Task: estimate the DFT (r2SCAN) result for the 13 O atoms (those within 4 Å of the defect) at interstitial H (charge -1; as H on metal; nearest metals Zn at 1.6 Å, Zn at 1.8 Å, In at 2.7 Å, Zn at 3.2 Å and Zn at 3.6 Å) in melt-quenched amorphous InGaZnO4 (quench rate 270 K/ps) (remark: not checked against measurements; a learned potential made the glass; the structure isn't a minimum in HSE06; usually not the lowest form at this charge; without the cell's charged background, about 0.2 eV higher per unit of positive charge).
Answer: average defect-induced change in the initial-state O 1s binding energy of the same atoms -0.22 eV

Q: What does DFT (r2SCAN) give for the 13 O atoms (those within 4 Å of the defect) at interstitial H (charge -1; as H on metal; nearest metals In at 1.8 Å, Zn at 1.8 Å, In at 3.0 Å, Zn at 3.1 Å and Zn at 3.2 Å) in amorphous mixed oxide of indium, gallium and zinc in the atomic proportions 2:1:2 (remark: not checked against measurements; a learned potential made the glass; usually not the lowest form at this charge; without the cell's charged background, about 0.2 eV higher per unit of positive charge)?
A: The average defect-induced change in the initial-state O 1s binding energy of the same atoms is -0.04 eV.

Task: estimate the DFT (r2SCAN) result for the 14 non-hydroxyl O atoms (those within 4 Å of the defect) at interstitial H (charge -1; as a hydroxyl; nearest metals Zn at 2.5 Å, Zn at 2.7 Å, Zn at 2.8 Å, Ga at 2.9 Å and Ga at 3.0 Å) in Ga-Zn-O in the amorphous phase (Ga:Zn at. ratio 1:2) (remark: not checked against measurements; a learned potential made the glass; it may ionize in a larger cell; metals trap two of the electrons, and in HSE06 such forms are almost never as stable as charge +1; without the cell's charged background, about 0.2 eV higher per unit of positive charge).
Answer: average defect-induced change in the initial-state O 1s binding energy of the same atoms -0.08 eV

Q: What does PBEsol on HSE06 geometries give for the model's 4 O atoms bonded to two Hf, one In and one Zn in the amorphous HfO2 in a stack of amorphous HfO2 on amorphous InGaZnO4 (remark: atoms' shifts narrowly missed their lab check; one small model of the interface; the band offset between the layers probably has the wrong sign)?
A: The mean initial-state O 1s BE shift vs. the mean line inside the a-InGaZnO4 is -0.48 eV, the minimum O 1s binding-energy shift in the initial-state approximation, referenced to the mean line inside the amorphous InGaZnO4 layer is -0.67 eV and the maximum initial-state O 1s binding energy minus the corresponding average inside the amorphous InGaZnO4 is -0.20 eV.

Task: estimate the DFT (r2SCAN) result for the 10 non-hydroxyl O atoms (those within 4 Å of the defect) at interstitial H (charge -1; as a hydroxyl; nearest metals Zn at 2.4 Å, Zn at 2.5 Å, In at 2.6 Å, In at 2.6 Å and In at 3.1 Å) in amorphous mixed oxide of indium, gallium and zinc in the atomic proportions 5:1:6 (remark: not checked against measurements; a learned potential made the glass; it may ionize in a larger cell; metals trap two of the electrons, and in HSE06 such forms are almost never as stable as charge +1; includes a lasting rearrangement of the glass; without the cell's charged background, about 0.2 eV higher per unit of positive charge).
Answer: average defect-induced change in the initial-state O 1s binding energy of the same atoms -0.14 eV

Q: What does DFT (r2SCAN) give for the 14 non-hydroxyl O atoms (those within 4 Å of the defect) at interstitial H (charge +1; as a hydroxyl; nearest metals Ga at 2.5 Å, Ga at 2.7 Å, In at 2.7 Å, In at 2.7 Å and Ga at 2.8 Å) in amorphous In-Ga oxide (In:Ga = 1:1) (remark: not checked against measurements; a learned potential made the glass; without the cell's charged background, about 0.2 eV higher per unit of positive charge)?
A: The average defect-induced change in the initial-state O 1s binding energy of the same atoms is 0.13 eV.

Q: What does DFT (r2SCAN) give for the 10 non-hydroxyl O atoms (those within 4 Å of the defect) at interstitial H (charge -1; as a hydroxyl; nearest metals Zn at 2.5 Å, Zn at 2.5 Å, Zn at 2.6 Å, In at 2.6 Å and In at 2.6 Å) in In-Zn-O in the amorphous phase (In:Zn at. ratio 1:1) (remark: not checked against measurements; a learned potential made the glass; metals trap two of the electrons, and in HSE06 such forms are almost never as stable as charge +1; without the cell's charged background, about 0.2 eV higher per unit of positive charge)?
A: The average defect-induced change in the initial-state O 1s binding energy of the same atoms is 0.00 eV.

Task: estimate the PBEsol on HSE06 geometries result for the model's 5 O atoms bonded to two Si and one La in the amorphous SiO2 in a stack of La2O3 on SiO2 (both amorphous) (remark: atoms' shifts narrowly missed their lab check; one small model of the interface; includes this model's interface dipole).
Answer: mean initial-state O 1s BE shift vs. the mean line inside the a-La2O3 1.73 eV, minimum O 1s binding-energy shift in the initial-state approximation, referenced to the mean line inside the amorphous La2O3 layer 1.25 eV and maximum initial-state O 1s binding energy minus the corresponding average inside the amorphous La2O3 2.25 eV

Q: What does DFT (r2SCAN) give for the 10 O atoms (those within 4 Å of the defect) at an O vacancy (charge 0; the missing O was bonded to 2 In and 2 Zn; nearest metals Zn at 1.7 Å, In at 2.0 Å, In at 2.1 Å, Zn at 2.4 Å and In at 3.2 Å) in amorphous In-Ga-Zn oxide (In:Ga:Zn = 1:1:2) (remark: not checked against measurements; a learned potential made the glass)?
A: The average defect-induced change in the initial-state O 1s binding energy of the same atoms is -0.08 eV.

Task: estimate the DFT (r2SCAN) result for the 13 O atoms (those within 4 Å of the defect) at an O vacancy holding one H (charge +1; as H on metal; the missing O was bonded to 2 In, 1 Ga and 1 Zn; nearest metals Ga at 2.0 Å, In at 2.3 Å, In at 2.5 Å, Zn at 2.5 Å and In at 3.4 Å) in amorphous mixed oxide of indium, gallium and zinc in the atomic proportions 5:1:3 (remark: not checked against measurements; a learned potential made the glass; without the cell's charged background, about 0.2 eV higher per unit of positive charge).
Answer: average defect-induced change in the initial-state O 1s binding energy of the same atoms 0.10 eV

Task: estimate the PBEsol on r²SCAN geometries result for the model's 23 O atoms bonded to two Zr and one Hf in the orthorhombic Hf0.5Zr0.5O2 in a stack of W(001)/orthorhombic Hf0.5Zr0.5O2/W(001) stack (remark: atoms' shifts narrowly missed their lab check; one small model of the interface; the shift's zero is unsure by a few tenths of an eV).
Answer: mean initial-state O 1s binding-energy shift (relative to the mean line 3 to 5.5 Å from the metal in the orthorhombic Hf0.5Zr0.5O2) -0.25 eV, lowest initial-state O 1s binding-energy shift (relative to the mean line 3 to 5.5 Å from the metal in the orthorhombic Hf0.5Zr0.5O2) -0.44 eV and highest initial-state O 1s binding-energy shift (relative to the mean line 3 to 5.5 Å from the metal in the orthorhombic Hf0.5Zr0.5O2) 0.14 eV

Q: What does DFT (r2SCAN) give for the 13 O atoms (those within 4 Å of the defect) at an O vacancy holding one H (charge -1; as H on metal; the missing O was bonded to 3 Ga; nearest metals Ga at 1.9 Å, Ga at 1.9 Å, Ga at 2.3 Å, Zn at 3.2 Å and Ga at 3.3 Å) in Ga-Zn-O in the amorphous phase (Ga:Zn at. ratio 2:1) (remark: not checked against measurements; a learned potential made the glass; metals trap two of the electrons, and in HSE06 such forms are almost never as stable as charge +1; without the cell's charged background, about 0.2 eV higher per unit of positive charge)?
A: The average defect-induced change in the initial-state O 1s binding energy of the same atoms is 0.19 eV.

Task: estimate the DFT (r2SCAN) result for the 13 O atoms (those within 4 Å of the defect) at interstitial H (charge -1; as H on metal; nearest metals Ga at 1.6 Å, In at 2.1 Å, Ga at 2.9 Å, Ga at 3.3 Å and Ga at 3.7 Å) in amorphous mixed oxide of indium, gallium and zinc in the atomic proportions 2:1:1 (remark: not checked against measurements; a learned potential made the glass; usually not the lowest form at this charge; includes a lasting rearrangement of the glass; without the cell's charged background, about 0.2 eV higher per unit of positive charge).
Answer: average defect-induced change in the initial-state O 1s binding energy of the same atoms -0.10 eV

Q: What does DFT (r2SCAN) give for the 11 O atoms (those within 4 Å of the defect) at an O vacancy (charge +2; the missing O was bonded to 1 In and 3 Zn; nearest metals In at 2.3 Å, Zn at 2.4 Å, Zn at 2.5 Å, Zn at 2.7 Å and Zn at 3.3 Å) in In-Zn-O in the amorphous phase (In:Zn at. ratio 1:2) (remark: not checked against measurements; a learned potential made the glass; without the cell's charged background, about 0.2 eV higher per unit of positive charge)?
A: The average defect-induced change in the initial-state O 1s binding energy of the same atoms is 0.14 eV.

Q: What does DFT (r2SCAN) give for the 11 O atoms (those within 4 Å of the defect) at interstitial H (charge -1; as H on metal; nearest metals In at 1.7 Å, Ga at 2.5 Å, Ga at 2.6 Å, Zn at 3.2 Å and Ga at 3.3 Å) in amorphous mixed oxide of indium, gallium and zinc in the atomic proportions 2:2:1 (remark: not checked against measurements; a learned potential made the glass; usually not the lowest form at this charge; includes a lasting rearrangement of the glass; without the cell's charged background, about 0.2 eV higher per unit of positive charge)?
A: The average defect-induced change in the initial-state O 1s binding energy of the same atoms is -0.10 eV.

Task: estimate the PBEsol on HSE06 geometries result for the model's 8 O atoms bonded to two In and one Hf in the amorphous In2O3 in a stack of HfO2 on In2O3 (both amorphous) (remark: atoms' shifts narrowly missed their lab check; one small model of the interface).
Answer: mean initial-state O 1s BE shift vs. the mean line inside the a-In2O3 -0.19 eV, minimum O 1s binding-energy shift in the initial-state approximation, referenced to the mean line inside the amorphous In2O3 layer -0.40 eV and maximum initial-state O 1s binding energy minus the corresponding average inside the amorphous In2O3 0.09 eV

Q: What does DFT (r2SCAN) give for the 13 O atoms (those within 4 Å of the defect) at an O vacancy holding one H (charge +1; as H on metal; the missing O was bonded to 2 In and 2 Zn; nearest metals In at 1.9 Å, Zn at 1.9 Å, In at 2.4 Å, Zn at 2.4 Å and Zn at 3.7 Å) in amorphous mixed oxide of indium, gallium and zinc in the atomic proportions 2:1:3 (remark: not checked against measurements; a learned potential made the glass; without the cell's charged background, about 0.2 eV higher per unit of positive charge)?
A: The average defect-induced change in the initial-state O 1s binding energy of the same atoms is -0.03 eV.

Task: estimate the DFT (r2SCAN) result for the 13 O atoms (those within 4 Å of the defect) at an O vacancy (charge 0; the missing O was bonded to 3 In and 1 Zn; nearest metals In at 1.7 Å, In at 2.1 Å, Zn at 2.3 Å, In at 2.4 Å and Zn at 3.3 Å) in amorphous mixed oxide of indium, gallium and zinc in the atomic proportions 4:1:1 (remark: not checked against measurements; a learned potential made the glass; it may ionize in a larger cell).
Answer: average defect-induced change in the initial-state O 1s binding energy of the same atoms 0.05 eV

Task: estimate the DFT (r2SCAN) result for the 13 non-hydroxyl O atoms (those within 4 Å of the defect) at interstitial H (charge -1; as a hydroxyl; nearest metals Ga at 2.3 Å, Zn at 2.5 Å, Ga at 2.6 Å, In at 2.8 Å and In at 2.8 Å) in amorphous mixed oxide of indium, gallium and zinc in the atomic proportions 3:2:1 (remark: not checked against measurements; a learned potential made the glass; metals trap two of the electrons, and in HSE06 such forms are almost never as stable as charge +1; includes a lasting rearrangement of the glass; without the cell's charged background, about 0.2 eV higher per unit of positive charge).
Answer: average defect-induced change in the initial-state O 1s binding energy of the same atoms -0.15 eV

Task: estimate the DFT (r2SCAN) result for the 13 non-hydroxyl O atoms (those within 4 Å of the defect) at interstitial H (charge -1; as a hydroxyl; nearest metals Ga at 2.4 Å, Ga at 2.4 Å, Ga at 2.8 Å, Ga at 3.2 Å and Ga at 3.4 Å) in amorphous Ga2O3 (remark: not checked against measurements; a learned potential made the glass; metals trap two of the electrons, and in HSE06 such forms are almost never as stable as charge +1; includes a lasting rearrangement of the glass; without the cell's charged background, about 0.2 eV higher per unit of positive charge).
Answer: average defect-induced change in the initial-state O 1s binding energy of the same atoms -0.32 eV

Q: What does DFT (r2SCAN) give for the 12 O atoms (those within 4 Å of the defect) at an O vacancy (charge +2; the missing O was bonded to 1 In, 1 Ga and 2 Zn; nearest metals In at 2.4 Å, Zn at 2.5 Å, Zn at 2.8 Å, Ga at 3.0 Å and Ga at 3.3 Å) in amorphous mixed oxide of indium, gallium and zinc in the atomic proportions 1:3:2 (remark: not checked against measurements; a learned potential made the glass; without the cell's charged background, about 0.2 eV higher per unit of positive charge)?
A: The average defect-induced change in the initial-state O 1s binding energy of the same atoms is 0.17 eV.

Task: estimate the DFT (r2SCAN) result for the 10 non-hydroxyl O atoms (those within 4 Å of the defect) at interstitial H (charge -1; as a hydroxyl; nearest metals Zn at 2.3 Å, Zn at 2.5 Å, In at 2.5 Å, In at 2.8 Å and Ga at 3.0 Å) in amorphous In-Ga-Zn oxide (In:Ga:Zn = 3:1:1) (remark: not checked against measurements; a learned potential made the glass; metals trap two of the electrons, and in HSE06 such forms are almost never as stable as charge +1; includes a lasting rearrangement of the glass; without the cell's charged background, about 0.2 eV higher per unit of positive charge).
Answer: average defect-induced change in the initial-state O 1s binding energy of the same atoms 0.07 eV

Q: What does PBEsol on HSE06 geometries give for the model's 4 O atoms bonded to two Al in the amorphous Al2O3 in a stack of Al2O3 on SiO2 (both amorphous) (remark: atoms' shifts narrowly missed their lab check; one small model of the interface)?
A: The mean initial-state O 1s BE shift vs. the mean line inside the a-Al2O3 is -0.87 eV, the minimum O 1s binding-energy shift in the initial-state approximation, referenced to the mean line inside the amorphous Al2O3 layer is -1.10 eV and the maximum initial-state O 1s binding energy minus the corresponding average inside the amorphous Al2O3 is -0.59 eV.

Task: estimate the PBEsol on HSE06 geometries result for the model's 5 O atoms bonded to one Hf and one Si in the amorphous SiO2 in a stack of monoclinic HfO2(001)/amorphous SiO2 stack (remark: atoms' shifts narrowly missed their lab check; one small model of the interface; includes this model's interface dipole).
Answer: mean initial-state O 1s binding-energy shift (relative to the mean line inside the monoclinic HfO2) -0.75 eV, lowest initial-state O 1s binding-energy shift (relative to the mean line inside the monoclinic HfO2) -0.95 eV and highest initial-state O 1s binding-energy shift (relative to the mean line inside the monoclinic HfO2) -0.51 eV